formula & space group & system & functional & remark & result \\
\hline
SnAlLa14 & P4/mmm & - & BLYP & - & electronic DOS in a window of about ±0.4 eV centered on the Fermi energy 1.397 states/eV per atom \\
BiCa2O4 & Fd-3m & neutral O vacancy, periodic cell with 56 atoms & PBEsol & doubtful: the cell isn't fully relaxed & electronic DOS in a window of about ±0.4 eV centered on the Fermi energy 0.305 states/eV per atom \\
In2AuPd & P4/mmm & (110) facet, 9.4 Å thick layer & LDA & - & electronic DOS in a window of about ±0.2 eV centered on the Fermi energy 0.393 states/eV per atom \\
Sn2Ca & - & thin (10-10)-oriented layer, around 12 angstroms thick, outermost tin swapped out for germanium & PBEsol & - & mean nearest-neighbour distance 2.879 Å; vertical distance between the top and bottom atoms 10.57 Å; separation between a replacement atom and the closest atom in the rest of the thin film 2.588 Å \\